Relaxed structures from a DFT study of Re on W's site next to a vacancy of Se in WSe2 (P63/mmc); 2H polytype, at the measured lattice

They can include metastable forms, forms that only their symmetry keeps from distorting, and reference structures, such as a clean host or a free molecule. Many lattices were held, and may come from another functional. Learned potentials proposed many of the starting structures, and made any amorphous part.

A supercell with the defect (1 Re, 79 Se and 39 W atoms, charge +1), relaxed in r2SCAN:
119
Lattice="6.564 -11.3692 0 3.282 0 12.96 -11.487 -8.5269 0" pbc="T T T"
Se -3.286 -18.949 1.568
Se -4.924 -16.109 1.569
Se -1.641 -16.105 1.569
Se -6.564 -13.265 1.568
Se -3.281 -13.265 1.57
Se 0.003 -13.263 1.572
Se 3.286 -13.261 1.574
Se -8.209 -10.421 1.567
Se -4.922 -10.422 1.569
Se -1.641 -10.423 1.571
Se 1.641 -10.424 1.572
Se 4.92 -10.43 1.573
Se -6.564 -7.578 1.567
Se -3.282 -7.579 1.57
Se -0.002 -7.582 1.57
Se 3.281 -7.584 1.569
Se -4.921 -4.735 1.57
Se -1.643 -4.735 1.57
Se 1.637 -4.737 1.567
Se -0.009 -1.892 1.571
W -4.926 -18.002 3.238
W -1.641 -18.001 3.235
W -6.565 -15.16 3.236
W -3.283 -15.16 3.238
W 0.001 -15.158 3.239
W -8.206 -12.318 3.234
W -4.923 -12.317 3.237
W -1.64 -12.317 3.24
W 1.642 -12.317 3.242
W 4.921 -12.317 3.248
W -9.849 -9.474 3.236
W -6.564 -9.473 3.235
W -3.282 -9.474 3.239
W 0 -9.475 3.24
W 3.281 -9.476 3.241
W -4.922 -6.631 3.237
W -1.641 -6.631 3.238
W 1.639 -6.633 3.236
W -3.281 -3.788 3.241
W -0.002 -3.79 3.238
Se -3.282 -18.947 4.901
Se -4.924 -16.107 4.906
Se -1.641 -16.107 4.906
Se -6.565 -13.265 4.905
Se -3.283 -13.264 4.907
Se -0.001 -13.265 4.91
Se 3.28 -13.265 4.914
Se -8.204 -10.424 4.9
Se -4.924 -10.421 4.905
Se -1.642 -10.422 4.909
Se 1.64 -10.421 4.911
Se 4.922 -10.419 4.912
Se -6.564 -7.579 4.904
Se -3.282 -7.579 4.908
Se 0 -7.579 4.908
Se 3.281 -7.578 4.907
Se -4.924 -4.737 4.908
Se -1.641 -4.738 4.908
Se 1.642 -4.739 4.904
Se 0.001 -1.897 4.908
Se 1.65 -0.937 7.932
Se 4.953 -12.335 8.041
Se -6.581 -9.495 8.044
Se 0 -3.754 8.046
Se 3.302 -3.758 8.049
Se -1.673 -18.018 8.052
Se -3.277 -15.162 8.075
Se -0.003 -15.168 8.076
Se 3.288 -15.157 8.07
Se -4.916 -12.315 8.076
Se -1.635 -12.32 8.081
Se 1.652 -12.326 8.076
Se -3.286 -9.476 8.077
Se 0.004 -9.474 8.074
Se 3.294 -9.473 8.061
Se 6.607 -9.486 8.052
Se -4.924 -6.633 8.066
Se -1.638 -6.621 8.071
Se 1.649 -6.621 8.062
Se 4.938 -6.627 8.07
W -1.649 -16.136 9.739
W 1.644 -16.109 9.74
W -3.279 -13.269 9.749
W 0.007 -13.274 9.748
W 3.313 -13.265 9.738
Re 8.21 -10.541 9.657
W -4.942 -10.421 9.743
W -1.64 -10.42 9.746
W 1.657 -10.425 9.736
W 4.967 -10.432 9.708
W -6.597 -7.592 9.712
W -3.283 -7.576 9.74
W 0.009 -7.568 9.735
W 3.295 -7.573 9.731
W 6.578 -7.602 9.737
W -1.627 -4.714 9.735
W 1.65 -4.697 9.711
W 4.926 -4.724 9.74
W 0.104 -1.824 9.667
W 3.193 -1.827 9.669
Se -1.707 -18.107 11.365
Se -3.279 -15.179 11.412
Se -0.004 -15.183 11.41
Se 3.296 -15.155 11.408
Se -4.927 -12.313 11.415
Se -1.633 -12.318 11.414
Se 1.668 -12.318 11.406
Se 5.026 -12.311 11.374
Se 6.637 -9.574 11.362
Se -6.654 -9.471 11.377
Se -3.294 -9.469 11.409
Se 0.015 -9.466 11.403
Se 3.319 -9.48 11.388
Se -4.947 -6.645 11.394
Se -1.629 -6.613 11.402
Se 1.653 -6.599 11.389
Se 4.93 -6.637 11.405
Se 0.054 -3.695 11.368
Se 3.246 -3.702 11.37
